Calculated properties

Sn2ZnCdSb4 in I-4, no. 82 / r²SCAN+rVV10 / E_form -0.06 eV atom⁻¹
Cu3AsP in R-3m / r²SCAN+rVV10 / E_form -0.05 eV atom⁻¹
V3Cr2N3 in I4/mmm, no. 139 / r2SCAN / E_form -0.94 eV atom⁻¹
Ni18O17(OH)2 in R-3m / r²SCAN+U+rVV10 / E_form -1.22 eV atom⁻¹
WCu4O5 in P42/mcm, no. 132 / r2SCAN / E_form -1.19 eV atom⁻¹
FeYSr3N4 in P21/m, no. 11 / r2SCAN / E_form -0.94 eV atom⁻¹
LiPtSn2 in R-3m, no spin / r2SCAN / E_form -0.54 eV atom⁻¹
RuSr2IO6 in P21/c, no. 14 / r2SCAN / E_form -1.76 eV atom⁻¹
Ga2Ni2O5 in P2, no. 3 / r²SCAN+U / E_form -1.75 eV atom⁻¹
BiCrMg2 in P2/m, no. 10 / r²SCAN+rVV10 / E_form -0.10 eV atom⁻¹
TaGa2Cu2Se5 in Cm, no. 8 / r²SCAN+rVV10 / E_form -0.54 eV atom⁻¹
BiCrTb6Te in P-6, no. 174 / r2SCAN / E_form -0.60 eV atom⁻¹
Fe3Ba2O7 in Cmc21, no. 36 / r2SCAN / E_form -2.06 eV atom⁻¹
ZnCu3TlS3 in Pmm2, no. 25 / r2SCAN / E_form -0.38 eV atom⁻¹
BeAl2GeO6 in Pnma, no spin / HSE06 / E_form -2.67 eV atom⁻¹
CrNa2Cl4 in P21/c, no. 14 / r²SCAN+U / E_form -1.77 eV atom⁻¹